Calculated properties

formula, system, theory, remark, reaction barrier with respect to the adsorbed reactant [eV], energy of the transition state relative to the isolated reactants [eV], largest cumulative energy rise between any state and a later one on the reaction pathway [eV]
"Si(100)-(2×1), with one H on each dimer atom", "etch step F2(g) → 2 F (together on a further Si), with the surface's Si-Si and Si-H parted, and Si-H formed (the first reaction of F2 near the Si-Si dimer bond of (*Si)2(*SiH)SiF), 1.18 nm² cell", RPBE//r2SCAN+rVV10, r2SCAN+rVV10 missed its lab check on barriers; another bond may react more easily; the saddle may be that of another motion, 0.04, 0.10, 0.10